Relaxed structures from a DFT study of SiH2(NEt2)2 adsorbed on chlorinated rutile TiO2(110), with 2.6 terminal Cl and 2.6 bridging Cl per nm²

They can include metastable forms and reference structures, such as a clean host or a free molecule. Learned potentials proposed many of the starting structures, and made any amorphous part.

A slab (C8Cl12H46N2O150SiTi72), relaxed in r2SCAN+rVV10 with the first 108 atoms held:
291
Lattice="17.7045 0 0 0 12.9648 0 0 0 35" pbc="T T F"
H 0.857 6.479 5
H 3.808 6.479 5
H 6.759 6.479 5
H 9.71 6.479 5
H 12.66 6.479 5
H 15.611 6.479 5
H 0.857 12.962 5
H 3.808 12.962 5
H 6.759 12.962 5
H 9.71 12.962 5
H 12.66 12.962 5
H 15.611 12.962 5
H 2.945 4.038 5.433
H 5.896 4.038 5.433
H 8.846 4.038 5.433
H 11.797 4.038 5.433
H 14.748 4.038 5.433
H 17.698 4.038 5.433
O 2.939 6.291 5.391
O 5.889 6.291 5.391
O 8.84 6.291 5.391
O 11.791 6.291 5.391
O 14.742 6.291 5.391
O 17.692 6.291 5.391
H 2.945 10.521 5.433
H 5.896 10.521 5.433
H 8.846 10.521 5.433
H 11.797 10.521 5.433
H 14.748 10.521 5.433
H 17.699 10.521 5.433
O 2.938 12.774 5.391
O 5.889 12.773 5.391
O 8.84 12.773 5.391
O 11.791 12.773 5.391
O 14.742 12.773 5.391
O 17.692 12.774 5.391
O 0 3.241 6.001
O 2.951 3.241 6.001
O 5.902 3.241 6.001
O 8.852 3.241 6.001
O 11.803 3.241 6.001
O 14.754 3.241 6.001
O 0 9.724 6.001
O 2.951 9.724 6.001
O 5.901 9.724 6.001
O 8.852 9.724 6.001
O 11.803 9.724 6.001
O 14.754 9.724 6.001
Ti 0 0 7.27
Ti 2.951 0 7.27
Ti 5.902 0 7.27
Ti 8.852 0 7.27
Ti 11.803 0 7.27
Ti 14.754 0 7.27
O 1.475 1.269 7.27
O 4.426 1.269 7.27
O 7.377 1.269 7.27
O 10.328 1.269 7.27
O 13.278 1.269 7.27
O 16.229 1.269 7.27
Ti 1.475 3.241 7.27
Ti 4.426 3.241 7.27
Ti 7.377 3.241 7.27
Ti 10.328 3.241 7.27
Ti 13.278 3.241 7.27
Ti 16.229 3.241 7.27
O 1.475 5.214 7.27
O 4.426 5.214 7.27
O 7.377 5.214 7.27
O 10.328 5.214 7.27
O 13.278 5.214 7.27
O 16.229 5.214 7.27
Ti 0 6.482 7.27
Ti 2.951 6.482 7.27
Ti 5.902 6.482 7.27
Ti 8.852 6.482 7.27
Ti 11.803 6.482 7.27
Ti 14.754 6.482 7.27
O 1.475 7.751 7.27
O 4.426 7.751 7.27
O 7.377 7.751 7.27
O 10.328 7.751 7.27
O 13.278 7.751 7.27
O 16.229 7.751 7.27
Ti 1.475 9.724 7.27
Ti 4.426 9.724 7.27
Ti 7.377 9.724 7.27
Ti 10.328 9.724 7.27
Ti 13.278 9.724 7.27
Ti 16.229 9.724 7.27
O 1.475 11.696 7.27
O 4.426 11.696 7.27
O 7.377 11.696 7.27
O 10.328 11.696 7.27
O 13.278 11.696 7.27
O 16.229 11.696 7.27
O 0 3.241 8.538
O 2.951 3.241 8.538
O 5.902 3.241 8.538
O 8.852 3.241 8.538
O 11.803 3.241 8.538
O 14.754 3.241 8.538
O 0 9.724 8.538
O 2.951 9.724 8.538
O 5.901 9.724 8.538
O 8.852 9.724 8.538
O 11.803 9.724 8.538
O 14.754 9.724 8.538
O 0.011 6.462 9.279
O 2.971 6.468 9.294
O 5.897 6.469 9.285
O 8.874 6.467 9.275
O 11.83 6.463 9.304
O 14.736 6.458 9.297
O 2.979 12.947 9.304
O 5.884 12.941 9.298
O 8.862 12.944 9.279
O 11.817 12.949 9.286
O 0.031 12.95 9.268
O 14.75 12.952 9.273
Ti 7.377 6.463 10.38
Ti 16.163 6.47 10.447
Ti 16.238 12.945 10.354
Ti 7.316 12.951 10.442
O 1.47 1.963 10.541
O 4.434 1.963 10.545
O 7.387 1.961 10.527
O 10.337 1.959 10.531
O 13.294 1.962 10.542
O 16.233 1.956 10.528
Ti 0.015 3.24 10.549
Ti 5.908 3.232 10.549
Ti 11.808 3.243 10.528
O 1.467 4.49 10.543
O 4.434 4.496 10.533
O 7.385 4.5 10.53
O 10.339 4.492 10.54
O 16.236 4.485 10.544
Ti 1.509 6.483 10.476
Ti 10.439 6.466 10.494
O 1.481 8.444 10.537
O 4.44 8.446 10.549
O 7.38 8.441 10.533
O 10.324 8.446 10.54
O 13.287 8.447 10.546
O 16.239 8.446 10.53
Ti 2.953 9.726 10.526
Ti 8.867 9.722 10.546
O 1.485 10.977 10.539
O 7.384 10.97 10.544
O 10.321 10.973 10.54
O 13.289 10.98 10.529
O 16.235 10.986 10.524
Ti 1.594 12.95 10.498
Ti 10.358 12.963 10.491
Ti 2.964 3.218 10.591
Ti 8.852 3.227 10.642
Ti 14.759 3.211 10.568
O 13.294 4.481 10.573
Ti 4.364 6.457 10.625
Ti 5.904 9.694 10.566
Ti 11.817 9.698 10.587
Ti 14.76 9.714 10.557
Ti 17.703 9.713 10.65
O 4.441 10.966 10.571
Ti 13.198 12.937 10.594
Ti 13.304 6.47 10.733
Ti 4.455 12.954 10.732
O 0.008 6.454 11.774
O 2.95 6.466 11.824
O 5.921 6.469 11.828
O 8.836 6.472 11.787
O 11.792 6.463 11.849
O 14.794 6.47 11.838
O 2.94 12.947 11.849
O 8.866 12.94 11.777
O 11.806 12.947 11.811
O 5.943 12.953 11.841
O 14.779 12.955 11.796
O 17.682 12.953 11.779
O 2.973 3.235 12.502
O 5.907 3.244 12.49
O 8.859 3.234 12.538
O 11.8 3.223 12.506
O 2.94 9.716 12.504
O 11.833 9.721 12.498
O 14.765 9.731 12.503
O 17.697 9.736 12.544
O 14.789 3.216 12.582
O 17.692 3.214 12.57
O 5.933 9.704 12.578
O 8.844 9.704 12.563
Ti 0.009 6.471 13.541
Ti 0.006 12.953 13.546
Ti 8.872 12.951 13.548
Ti 14.751 0.022 13.581
Ti 8.86 6.465 13.557
Ti 16.255 3.244 13.695
Ti 5.899 6.5 13.656
Ti 7.401 9.724 13.687
O 1.45 1.248 13.823
O 7.438 1.244 13.79
O 10.309 1.236 13.84
O 13.299 1.247 13.842
Ti 7.26 3.242 13.797
Ti 10.392 3.225 13.808
O 1.47 5.215 13.835
O 10.284 5.207 13.823
O 1.44 7.731 13.807
O 4.44 7.734 13.843
O 10.308 7.729 13.82
O 16.284 7.731 13.798
Ti 1.532 9.706 13.81
Ti 10.509 9.712 13.843
Ti 16.107 9.731 13.822
O 1.426 11.696 13.825
O 10.332 11.699 13.844
O 4.429 1.219 13.862
O 16.236 1.241 13.894
Ti 1.653 3.232 13.86
Ti 4.462 3.217 13.948
Ti 13.159 3.267 13.887
O 4.449 5.243 13.904
O 7.388 5.227 13.864
O 13.302 5.211 13.88
O 16.27 5.194 13.853
O 7.393 7.729 13.883
O 13.281 7.703 13.867
Ti 4.301 9.748 13.878
O 4.448 11.698 13.875
O 7.425 11.679 13.851
O 13.324 11.728 13.892
O 16.228 11.726 13.895
Ti 5.936 0.012 14.015
Ti 2.95 6.471 14.024
Ti 11.788 6.477 14.039
Ti 14.786 6.497 14.032
Ti 13.314 9.708 13.965
Ti 2.934 12.956 14.041
Ti 11.815 12.949 14.069
O 2.991 3.224 15.032
O 5.927 3.198 15
O 11.772 3.235 14.998
O 2.916 9.72 14.994
O 11.837 9.712 15.029
O 14.771 9.694 15.026
Cl 5.852 9.671 15.644
Cl 8.923 9.714 15.631
Cl 0.069 3.238 15.653
Cl 8.858 3.208 15.653
Cl 14.703 3.162 15.662
Cl 0.004 9.692 15.667
H 5.897 6.478 15.891
Cl 6.132 0.097 16.237
Cl 14.974 6.569 16.24
Cl 11.775 0.025 16.284
Cl 11.61 6.454 16.251
Cl 2.812 6.575 16.251
Cl 2.769 12.94 16.252
H 8.262 6.22 16.483
H 4.59 4.626 16.745
Si 6.878 6.279 17.034
H 5.18 3.127 17.416
C 5.075 4.197 17.622
N 6.403 4.793 17.733
H 7.581 2.334 17.917
H 8.893 8.002 17.978
H 7.631 10.246 17.984
H 4.78 7.52 18.139
N 6.853 7.639 18.068
H 8.271 4.68 18.64
H 5.421 9.082 18.579
H 3.225 3.894 18.668
C 5.586 8.005 18.698
C 8.062 8.223 18.651
C 7.261 4.286 18.809
C 4.177 4.401 18.835
C 7.322 2.768 18.882
C 7.968 9.726 18.881
H 3.97 5.459 19.004
H 6.371 2.339 19.2
H 8.951 10.113 19.15
H 8.08 2.47 19.609
H 8.299 7.734 19.608
H 4.62 3.989 19.744
H 7.281 9.972 19.692
H 6.939 4.68 19.784
C 5.491 7.628 20.171
H 5.651 6.558 20.311
H 4.503 7.879 20.559
H 6.23 8.163 20.77

A slab (C8Cl12H46N2O150SiTi72), relaxed in r2SCAN+rVV10 with the first 108 atoms held:
291
Lattice="17.7045 0 0 0 12.9648 0 0 0 35" pbc="T T F"
H 0.857 6.479 5
H 3.808 6.479 5
H 6.759 6.479 5
H 9.71 6.479 5
H 12.66 6.479 5
H 15.611 6.479 5
H 0.857 12.962 5
H 3.808 12.962 5
H 6.759 12.962 5
H 9.71 12.962 5
H 12.66 12.962 5
H 15.611 12.962 5
H 2.945 4.038 5.433
H 5.896 4.038 5.433
H 8.846 4.038 5.433
H 11.797 4.038 5.433
H 14.748 4.038 5.433
H 17.698 4.038 5.433
O 2.939 6.291 5.391
O 5.889 6.291 5.391
O 8.84 6.291 5.391
O 11.791 6.291 5.391
O 14.742 6.291 5.391
O 17.692 6.291 5.391
H 2.945 10.521 5.433
H 5.896 10.521 5.433
H 8.846 10.521 5.433
H 11.797 10.521 5.433
H 14.748 10.521 5.433
H 17.699 10.521 5.433
O 2.938 12.774 5.391
O 5.889 12.773 5.391
O 8.84 12.773 5.391
O 11.791 12.773 5.391
O 14.742 12.773 5.391
O 17.692 12.774 5.391
O 0 3.241 6.001
O 2.951 3.241 6.001
O 5.902 3.241 6.001
O 8.852 3.241 6.001
O 11.803 3.241 6.001
O 14.754 3.241 6.001
O 0 9.724 6.001
O 2.951 9.724 6.001
O 5.901 9.724 6.001
O 8.852 9.724 6.001
O 11.803 9.724 6.001
O 14.754 9.724 6.001
Ti 0 0 7.27
Ti 2.951 0 7.27
Ti 5.902 0 7.27
Ti 8.852 0 7.27
Ti 11.803 0 7.27
Ti 14.754 0 7.27
O 1.475 1.269 7.27
O 4.426 1.269 7.27
O 7.377 1.269 7.27
O 10.328 1.269 7.27
O 13.278 1.269 7.27
O 16.229 1.269 7.27
Ti 1.475 3.241 7.27
Ti 4.426 3.241 7.27
Ti 7.377 3.241 7.27
Ti 10.328 3.241 7.27
Ti 13.278 3.241 7.27
Ti 16.229 3.241 7.27
O 1.475 5.214 7.27
O 4.426 5.214 7.27
O 7.377 5.214 7.27
O 10.328 5.214 7.27
O 13.278 5.214 7.27
O 16.229 5.214 7.27
Ti 0 6.482 7.27
Ti 2.951 6.482 7.27
Ti 5.902 6.482 7.27
Ti 8.852 6.482 7.27
Ti 11.803 6.482 7.27
Ti 14.754 6.482 7.27
O 1.475 7.751 7.27
O 4.426 7.751 7.27
O 7.377 7.751 7.27
O 10.328 7.751 7.27
O 13.278 7.751 7.27
O 16.229 7.751 7.27
Ti 1.475 9.724 7.27
Ti 4.426 9.724 7.27
Ti 7.377 9.724 7.27
Ti 10.328 9.724 7.27
Ti 13.278 9.724 7.27
Ti 16.229 9.724 7.27
O 1.475 11.696 7.27
O 4.426 11.696 7.27
O 7.377 11.696 7.27
O 10.328 11.696 7.27
O 13.278 11.696 7.27
O 16.229 11.696 7.27
O 0 3.241 8.538
O 2.951 3.241 8.538
O 5.902 3.241 8.538
O 8.852 3.241 8.538
O 11.803 3.241 8.538
O 14.754 3.241 8.538
O 0 9.724 8.538
O 2.951 9.724 8.538
O 5.901 9.724 8.538
O 8.852 9.724 8.538
O 11.803 9.724 8.538
O 14.754 9.724 8.538
O 0.01 6.461 9.279
O 2.97 6.467 9.292
O 5.901 6.468 9.285
O 8.875 6.466 9.276
O 11.829 6.462 9.306
O 14.736 6.457 9.298
O 2.978 12.946 9.304
O 5.884 12.941 9.296
O 8.862 12.943 9.277
O 11.819 12.948 9.284
O 0.03 12.951 9.268
O 14.751 12.951 9.273
Ti 7.38 6.462 10.381
Ti 16.165 6.47 10.446
Ti 16.238 12.946 10.354
Ti 7.317 12.95 10.44
O 1.47 1.963 10.542
O 4.432 1.963 10.544
O 7.387 1.961 10.527
O 10.337 1.959 10.53
O 13.295 1.961 10.542
O 16.234 1.956 10.528
Ti 0.016 3.241 10.549
Ti 11.807 3.241 10.529
O 1.467 4.489 10.542
O 4.435 4.496 10.533
O 7.384 4.499 10.533
O 10.34 4.49 10.542
O 16.236 4.485 10.545
Ti 1.51 6.483 10.479
Ti 10.438 6.465 10.498
O 1.48 8.444 10.535
O 4.439 8.446 10.546
O 7.381 8.44 10.532
O 10.325 8.446 10.538
O 13.287 8.446 10.547
O 16.239 8.446 10.531
Ti 2.952 9.726 10.524
Ti 8.867 9.72 10.546
O 1.485 10.977 10.538
O 7.385 10.969 10.544
O 10.321 10.972 10.54
O 13.289 10.979 10.53
O 16.234 10.985 10.524
Ti 1.594 12.95 10.499
Ti 10.359 12.961 10.49
Ti 2.964 3.218 10.593
Ti 5.908 3.231 10.551
Ti 8.852 3.225 10.644
Ti 14.759 3.21 10.568
O 13.294 4.481 10.574
Ti 4.362 6.457 10.62
Ti 5.903 9.694 10.564
Ti 11.816 9.697 10.59
Ti 14.76 9.713 10.557
O 4.439 10.966 10.569
Ti 13.2 12.937 10.594
Ti 13.304 6.469 10.733
Ti 17.702 9.713 10.65
Ti 4.453 12.953 10.729
O 0.01 6.452 11.774
O 2.951 6.465 11.821
O 5.92 6.47 11.826
O 8.84 6.471 11.792
O 14.793 6.47 11.838
O 2.94 12.949 11.849
O 8.867 12.943 11.773
O 11.807 12.946 11.809
O 5.941 12.953 11.837
O 14.78 12.954 11.795
O 17.683 12.953 11.78
O 11.792 6.463 11.854
O 2.974 3.239 12.505
O 5.902 3.238 12.493
O 8.858 3.233 12.54
O 11.798 3.22 12.507
O 2.934 9.714 12.5
O 11.83 9.717 12.501
O 14.763 9.729 12.503
O 17.696 9.737 12.543
O 14.79 3.215 12.582
O 17.695 3.215 12.572
O 5.928 9.702 12.57
O 8.851 9.695 12.559
Ti 0.012 6.471 13.543
Ti 8.871 12.949 13.543
Ti 0.007 12.952 13.547
Ti 14.751 0.02 13.581
Ti 5.902 6.504 13.646
Ti 8.859 6.459 13.568
Ti 16.256 3.243 13.695
Ti 7.402 9.724 13.675
O 1.451 1.248 13.826
O 7.434 1.24 13.787
O 10.311 1.232 13.834
O 13.3 1.245 13.841
Ti 7.258 3.238 13.797
Ti 10.391 3.222 13.813
O 1.473 5.218 13.845
O 10.284 5.201 13.831
O 1.44 7.732 13.808
O 4.44 7.734 13.834
O 10.307 7.725 13.839
O 16.285 7.73 13.796
Ti 1.531 9.709 13.813
Ti 10.506 9.705 13.849
Ti 16.106 9.729 13.821
O 1.426 11.697 13.828
O 7.424 11.674 13.821
O 10.334 11.698 13.836
O 4.433 1.22 13.872
O 16.237 1.24 13.894
Ti 1.654 3.237 13.864
Ti 13.159 3.261 13.886
O 4.455 5.248 13.916
O 7.382 5.221 13.852
O 13.305 5.207 13.877
O 16.273 5.194 13.851
O 7.397 7.729 13.872
O 13.281 7.701 13.87
Ti 4.299 9.752 13.867
O 4.445 11.695 13.866
O 13.325 11.725 13.89
O 16.229 11.725 13.895
Ti 5.936 0.007 14.001
Ti 4.461 3.226 13.955
Ti 2.954 6.48 14.039
Ti 11.794 6.472 14.038
Ti 14.789 6.495 14.03
Ti 13.313 9.708 13.966
Ti 2.935 12.963 14.045
Ti 11.811 12.945 14.065
O 2.991 3.227 15.038
O 5.926 3.212 15.006
O 11.773 3.231 14.999
O 2.917 9.722 14.99
O 11.836 9.71 15.033
O 14.771 9.693 15.027
Cl 5.848 9.65 15.629
Cl 8.905 9.757 15.622
Cl 0.067 3.235 15.654
Cl 8.852 3.167 15.654
Cl 14.703 3.162 15.661
Cl 0.003 9.69 15.668
H 6.06 6.581 15.946
Cl 6.161 0.025 16.221
H 8.455 6.121 16.221
Cl 14.984 6.568 16.238
Cl 11.773 0.021 16.28
Cl 11.64 6.428 16.255
Cl 2.83 6.61 16.258
Cl 2.781 12.937 16.255
H 4.715 4.856 16.9
Si 7.16 6.288 16.95
H 5.422 2.438 17.193
H 9.457 7.744 17.63
N 6.628 4.844 17.696
C 5.207 4.5 17.806
H 3.855 2.845 17.89
C 4.93 3.016 17.971
N 7.415 7.628 17.979
H 5.366 7.863 18.231
H 6.45 10.177 18.246
H 8.546 4.543 18.44
C 8.747 8.065 18.394
H 8.778 9.159 18.396
H 7.528 3.123 18.473
H 4.741 5.048 18.641
C 7.527 4.204 18.655
C 6.281 8.081 18.794
H 5.254 2.634 18.941
C 6.317 9.563 19.137
H 5.375 9.847 19.608
H 9.292 6.456 19.747
H 6.212 7.501 19.726
C 9.196 7.543 19.753
H 7.12 9.797 19.837
H 10.169 7.966 20.006
C 7.189 4.481 20.116
H 7.197 5.551 20.323
H 6.205 4.093 20.378
H 8.497 7.819 20.545
H 7.922 4.001 20.767

A slab (C8Cl12H46N2O150SiTi72), relaxed in r2SCAN+rVV10 with the first 108 atoms held:
291
Lattice="17.7045 0 0 0 12.9648 0 0 0 35" pbc="T T F"
H 0.857 6.479 5
H 3.808 6.479 5
H 6.759 6.479 5
H 9.71 6.479 5
H 12.66 6.479 5
H 15.611 6.479 5
H 0.857 12.962 5
H 3.808 12.962 5
H 6.759 12.962 5
H 9.71 12.962 5
H 12.66 12.962 5
H 15.611 12.962 5
H 2.945 4.038 5.433
H 5.896 4.038 5.433
H 8.846 4.038 5.433
H 11.797 4.038 5.433
H 14.748 4.038 5.433
H 17.698 4.038 5.433
O 2.939 6.291 5.391
O 5.889 6.291 5.391
O 8.84 6.291 5.391
O 11.791 6.291 5.391
O 14.742 6.291 5.391
O 17.692 6.291 5.391
H 2.945 10.521 5.433
H 5.896 10.521 5.433
H 8.846 10.521 5.433
H 11.797 10.521 5.433
H 14.748 10.521 5.433
H 17.699 10.521 5.433
O 2.938 12.774 5.391
O 5.889 12.773 5.391
O 8.84 12.773 5.391
O 11.791 12.773 5.391
O 14.742 12.773 5.391
O 17.692 12.774 5.391
O 0 3.241 6.001
O 2.951 3.241 6.001
O 5.902 3.241 6.001
O 8.852 3.241 6.001
O 11.803 3.241 6.001
O 14.754 3.241 6.001
O 0 9.724 6.001
O 2.951 9.724 6.001
O 5.901 9.724 6.001
O 8.852 9.724 6.001
O 11.803 9.724 6.001
O 14.754 9.724 6.001
Ti 0 0 7.27
Ti 2.951 0 7.27
Ti 5.902 0 7.27
Ti 8.852 0 7.27
Ti 11.803 0 7.27
Ti 14.754 0 7.27
O 1.475 1.269 7.27
O 4.426 1.269 7.27
O 7.377 1.269 7.27
O 10.328 1.269 7.27
O 13.278 1.269 7.27
O 16.229 1.269 7.27
Ti 1.475 3.241 7.27
Ti 4.426 3.241 7.27
Ti 7.377 3.241 7.27
Ti 10.328 3.241 7.27
Ti 13.278 3.241 7.27
Ti 16.229 3.241 7.27
O 1.475 5.214 7.27
O 4.426 5.214 7.27
O 7.377 5.214 7.27
O 10.328 5.214 7.27
O 13.278 5.214 7.27
O 16.229 5.214 7.27
Ti 0 6.482 7.27
Ti 2.951 6.482 7.27
Ti 5.902 6.482 7.27
Ti 8.852 6.482 7.27
Ti 11.803 6.482 7.27
Ti 14.754 6.482 7.27
O 1.475 7.751 7.27
O 4.426 7.751 7.27
O 7.377 7.751 7.27
O 10.328 7.751 7.27
O 13.278 7.751 7.27
O 16.229 7.751 7.27
Ti 1.475 9.724 7.27
Ti 4.426 9.724 7.27
Ti 7.377 9.724 7.27
Ti 10.328 9.724 7.27
Ti 13.278 9.724 7.27
Ti 16.229 9.724 7.27
O 1.475 11.696 7.27
O 4.426 11.696 7.27
O 7.377 11.696 7.27
O 10.328 11.696 7.27
O 13.278 11.696 7.27
O 16.229 11.696 7.27
O 0 3.241 8.538
O 2.951 3.241 8.538
O 5.902 3.241 8.538
O 8.852 3.241 8.538
O 11.803 3.241 8.538
O 14.754 3.241 8.538
O 0 9.724 8.538
O 2.951 9.724 8.538
O 5.901 9.724 8.538
O 8.852 9.724 8.538
O 11.803 9.724 8.538
O 14.754 9.724 8.538
O 0.011 6.461 9.278
O 2.972 6.467 9.292
O 5.902 6.468 9.287
O 8.874 6.466 9.278
O 11.828 6.462 9.307
O 14.735 6.457 9.297
O 0.03 12.95 9.268
O 2.978 12.946 9.303
O 5.884 12.94 9.295
O 8.862 12.942 9.277
O 11.819 12.948 9.284
O 14.751 12.951 9.272
Ti 7.381 6.463 10.386
Ti 16.165 6.47 10.445
Ti 16.239 12.945 10.354
Ti 7.317 12.951 10.438
O 1.47 1.963 10.541
O 4.433 1.963 10.543
O 7.387 1.961 10.526
O 10.337 1.959 10.529
O 13.295 1.961 10.541
O 16.234 1.956 10.526
Ti 0.016 3.24 10.549
Ti 11.807 3.241 10.53
O 1.467 4.489 10.542
O 4.435 4.496 10.534
O 7.384 4.499 10.535
O 10.339 4.49 10.543
O 16.236 4.485 10.545
Ti 1.511 6.482 10.478
Ti 10.436 6.465 10.5
O 1.481 8.444 10.536
O 4.439 8.446 10.545
O 7.38 8.441 10.533
O 10.325 8.446 10.537
O 13.287 8.446 10.546
O 16.239 8.446 10.53
Ti 2.953 9.725 10.526
Ti 8.867 9.72 10.544
O 1.485 10.976 10.539
O 7.385 10.97 10.546
O 10.321 10.973 10.54
O 13.289 10.979 10.53
O 16.234 10.985 10.524
Ti 1.594 12.95 10.499
Ti 10.36 12.961 10.489
Ti 2.965 3.218 10.592
Ti 5.909 3.231 10.552
Ti 8.853 3.226 10.647
Ti 14.759 3.21 10.568
O 13.294 4.481 10.575
Ti 4.365 6.456 10.621
Ti 5.903 9.694 10.566
Ti 11.817 9.697 10.59
Ti 14.76 9.713 10.558
O 4.439 10.966 10.569
Ti 13.2 12.937 10.593
Ti 13.304 6.469 10.731
Ti 17.703 9.712 10.65
Ti 4.453 12.954 10.727
O 0.009 6.454 11.771
O 2.952 6.465 11.822
O 5.92 6.474 11.83
O 8.841 6.474 11.797
O 14.794 6.471 11.836
O 2.94 12.949 11.848
O 8.867 12.946 11.771
O 11.807 12.947 11.808
O 5.94 12.955 11.835
O 14.78 12.954 11.795
O 17.683 12.953 11.779
O 11.792 6.464 11.854
O 2.975 3.236 12.503
O 5.903 3.238 12.493
O 8.858 3.233 12.541
O 11.796 3.218 12.507
O 2.937 9.712 12.504
O 11.831 9.715 12.501
O 14.763 9.728 12.503
O 17.696 9.736 12.543
O 14.791 3.211 12.581
O 17.693 3.21 12.57
O 5.925 9.7 12.572
O 8.853 9.694 12.557
Ti 0.012 6.47 13.539
Ti 8.872 12.95 13.542
Ti 0.007 12.95 13.547
Ti 14.751 0.02 13.581
Ti 8.859 6.458 13.575
Ti 16.256 3.242 13.695
Ti 5.901 6.508 13.654
Ti 7.404 9.725 13.669
O 1.45 1.246 13.826
O 7.435 1.242 13.786
O 10.311 1.233 13.837
O 13.3 1.244 13.84
Ti 7.258 3.241 13.799
Ti 10.39 3.22 13.818
O 1.471 5.213 13.831
O 10.284 5.2 13.83
O 16.273 5.192 13.846
O 1.44 7.73 13.806
O 4.438 7.734 13.846
O 16.286 7.73 13.792
Ti 1.531 9.704 13.812
Ti 10.508 9.702 13.848
Ti 16.106 9.729 13.821
O 1.426 11.695 13.827
O 7.422 11.677 13.809
O 10.336 11.699 13.829
O 4.431 1.219 13.869
O 16.237 1.238 13.896
Ti 1.653 3.233 13.86
Ti 13.159 3.258 13.882
O 4.457 5.247 13.916
O 7.379 5.223 13.853
O 13.31 5.205 13.869
O 7.398 7.734 13.874
O 10.307 7.724 13.852
O 13.282 7.699 13.871
Ti 4.299 9.751 13.875
O 4.443 11.695 13.865
O 13.325 11.724 13.89
O 16.229 11.723 13.894
Ti 5.937 0.008 13.997
Ti 4.461 3.221 13.953
Ti 2.952 6.471 14.033
Ti 11.797 6.465 14.034
Ti 14.791 6.494 14.027
Ti 13.313 9.706 13.967
Ti 2.935 12.959 14.044
Ti 11.811 12.942 14.065
O 2.99 3.227 15.035
O 5.925 3.206 15.005
O 11.775 3.231 14.999
O 2.915 9.72 14.994
O 11.836 9.71 15.034
O 14.772 9.691 15.027
Cl 5.853 9.669 15.637
Cl 8.9 9.789 15.612
Cl 0.068 3.238 15.652
Cl 8.85 3.173 15.66
Cl 14.704 3.162 15.659
Cl 0.002 9.688 15.667
H 6.084 6.637 15.952
Cl 6.162 0.022 16.215
H 8.44 6.12 16.2
Cl 14.994 6.567 16.234
Cl 11.772 0.016 16.279
Cl 11.669 6.393 16.25
Cl 2.798 6.567 16.251
Cl 2.781 12.935 16.255
H 4.763 4.791 16.794
Si 7.174 6.336 16.973
H 5.597 2.421 17.254
H 9.595 7.695 17.379
C 5.207 4.492 17.744
N 6.611 4.907 17.721
H 4.862 7.901 17.725
H 3.949 2.763 17.777
C 4.999 3.003 17.952
N 7.599 7.631 18.007
C 8.998 8.001 18.239
H 9.058 9.094 18.286
H 8.508 4.637 18.527
H 4.649 5.037 18.52
H 6.729 9.468 18.469
H 7.471 3.239 18.643
C 7.48 4.329 18.745
C 5.234 7.948 18.751
C 6.67 8.425 18.81
H 5.246 2.688 18.968
H 5.121 6.962 19.204
H 4.592 8.642 19.293
H 9.658 6.317 19.439
C 9.606 7.404 19.502
H 10.623 7.781 19.631
H 7.007 8.424 19.854
C 7.112 4.729 20.168
H 7.165 5.813 20.288
H 6.1 4.407 20.42
H 9.037 7.668 20.395
H 7.798 4.271 20.883
